First-principles data

CuPt-type Ga2AsSb, (11-20) facet, film thickness 4.2 Å / DFT-PBE / IP: 4.87 eV
BN [P-6m2], free-standing 2D crystal, 2-layer / rev-vdW-DF2 (remark: doubtful) / IP: 6.04 eV
BiSbTe3 [R3m], free-standing 2D crystal, 3-layer / PBE+D3(BJ) (remark: doubtful) / IP: 4.80 eV
InP, slab model of the (110) surface, approximately 8 Å thick / DFT-PBE / IP: 5.16 eV
alpha-ZrNBr, free-standing 2D crystal, 1 layer thick / HSE06@PBE / IP: 7.05 eV
LaSO [Cmce], (1 1 0) facet, film thickness 8.0 Å / DFT-r2SCAN / IP: 3.94 eV
ScAlN2 [P3m1], (11-20) facet, film thickness 8.3 Å / DFT-HSE06 / IP: 4.91 eV
3R-MoSe2, free-standing 2D crystal, 4-layer / rev-vdW-DF2 (remark: doubtful) / IP: 4.91 eV
Pb3SSe2 [Immm], (0 1 0) facet, film thickness 12.1 Å / PBE0@PBE / IP: 5.20 eV
MnWO4 [P2/c], (001) surface, 5.0 Å film / PBE+U / IP: 6.66 eV
PbCdTe2 [R-3m], (11-20) facet, film thickness 9.0 Å / DFT-PBEsol / IP: 4.75 eV
ZnSnBr6 [R3], free-standing 2D crystal, 3-layer / HSE06@PBE (remark: doubtful) / IP: 7.92 eV
Si2CGe [Cm], (0 1 0) facet, film thickness 6.9 Å / DFT-PBE / IP: 4.96 eV
SnSiGe2 [R3m], (11-20) surface, 6.2 Å film, hydrogen-capped / DFT-PBE / IP: 4.69 eV
GaAlN2, slab model of the (11-20) surface, ca. 8 Å thick, outermost gallium exchanged for indium / RPBE / IP: 5.05 eV
theta-Al2O3, (1 0 0) facet, film thickness 11.6 Å / HSE06@PBE / IP: 8.31 eV